r2SCAN meta-GGA run on NiPdPtSn (P4/nmm) finished: nearest neighbours (Ni–Pt) = 2.61 Å, nearest neighbours (Ni–Sn) = 2.68 Å, nearest neighbours (Pd–Sn) = 2.80 Å
r2SCAN+U run on Na3UI2Br6 (C2/m) finished: nearest neighbours (U–Br) = 2.71 Å, nearest neighbours (Na–I) = 3.02 Å
r2SCAN+rVV10 run on Ba5GaBr5 (C2/m) finished: nearest neighbours (Ba–Ga) = 3.22 Å, nearest neighbours (Ba–Br) = 3.32 Å
r2SCAN+rVV10 run on C15H14O4S (P-1) finished: nearest neighbours (C–H) = 1.08 Å, nearest neighbours (C–O) = 1.22 Å, nearest neighbours (C–C) = 1.38 Å, nearest neighbours (O–S) = 1.45 Å
r2SCAN meta-GGA run on CrB-type ThRu finished: nearest neighbours (Th–Ru) = 2.80 Å
r2SCAN meta-GGA run on CuAg14Ge (Amm2) finished: nearest neighbours (Cu–Ag) = 2.82 Å, nearest neighbours (Ag–Ge) = 2.83 Å, nearest neighbours (Ag–Ag) = 2.86 Å
r2SCAN meta-GGA run on Cu4Zn4Al (I4/mmm) finished: nearest neighbours (Cu–Zn) = 2.57 Å, nearest neighbours (Cu–Al) = 2.61 Å
r2SCAN meta-GGA run on CaTi(PO4)2 (C2/c) finished: nearest neighbours (P–O) = 1.50 Å, nearest neighbours (Ti–O) = 1.87 Å, nearest neighbours (Ca–O) = 2.47 Å
r2SCAN meta-GGA run on Cs3Nb5O14 (P31m) finished: nearest neighbours (Nb–O) = 1.74 Å, nearest neighbours (Cs–O) = 3.13 Å
r2SCAN+U+rVV10 run on tungsten pentafluoride (WF5) (C2/c) finished: nearest neighbours (W–F) = 1.86 Å
r2SCAN meta-GGA run on Hf3Fe2 (P4/mmm) finished: nearest neighbours (Hf–Fe) = 2.71 Å, nearest neighbours (Hf–Hf) = 3.09 Å
r2SCAN meta-GGA run on Y5Ni2As (I4/mcm) finished: nearest neighbours (Ni–Ni) = 2.77 Å, nearest neighbours (Y–Ni) = 2.85 Å, nearest neighbours (Y–As) = 3.17 Å
r2SCAN+rVV10 run on Cs3SrSn2Cl9 (P-3m1) finished: nearest neighbours (Sn–Cl) = 2.77 Å, nearest neighbours (Sr–Cl) = 2.81 Å, nearest neighbours (Cs–Cl) = 3.90 Å
r2SCAN meta-GGA run on Ca2InSn (P2_1/m) finished: nearest neighbours (In–Sn) = 2.92 Å, nearest neighbours (Ca–In) = 3.26 Å, nearest neighbours (Ca–Sn) = 3.31 Å
r2SCAN meta-GGA run on PbMgZnF6 (P-31c) finished: nearest neighbours (Mg–F) = 1.99 Å, nearest neighbours (Zn–F) = 2.03 Å, nearest neighbours (Pb–F) = 2.48 Å
r2SCAN meta-GGA run on TaFe5 (Cmmm) finished: nearest neighbours (Fe–Fe) = 2.43 Å, nearest neighbours (Ta–Fe) = 2.53 Å
r2SCAN meta-GGA run on Ta2IrAl3 (P6_3/mmc) finished: nearest neighbours (Ir–Al) = 2.51 Å, nearest neighbours (Ta–Ta) = 2.87 Å
r2SCAN meta-GGA run on potassium orthovanadate (K3VO4) (I-42m) finished: nearest neighbours (V–O) = 1.72 Å, nearest neighbours (K–O) = 2.60 Å
r2SCAN meta-GGA run on Ba3CaGa3 (P6_3/mmc) finished: nearest neighbours (Ga–Ga) = 2.49 Å, nearest neighbours (Ba–Ga) = 3.34 Å, nearest neighbours (Ca–Ga) = 3.70 Å
r2SCAN meta-GGA run on Ca2Rh (C2/m) finished: nearest neighbours (Rh–Rh) = 2.64 Å, nearest neighbours (Ca–Rh) = 2.84 Å
r2SCAN meta-GGA run on In2P2O7 (P21/c) finished: nearest neighbours (P–O) = 1.49 Å, nearest neighbours (In–O) = 2.11 Å
r2SCAN+rVV10 run on CsBe2Cl5 (C2) finished: nearest neighbours (Be–Cl) = 1.95 Å, nearest neighbours (Cs–Cl) = 3.49 Å
r2SCAN meta-GGA run on PbCuScSe2S (Cmcm) finished: nearest neighbours (Cu–S) = 2.32 Å, nearest neighbours (Cu–Se) = 2.43 Å, nearest neighbours (Sc–S) = 2.62 Å, nearest neighbours (Pb–S) = 3.03 Å
r2SCAN meta-GGA run on HfTaO3N (P2_1) finished: nearest neighbours (Ta–O) = 1.95 Å, nearest neighbours (Hf–O) = 2.04 Å, nearest neighbours (Ta–N) = 2.04 Å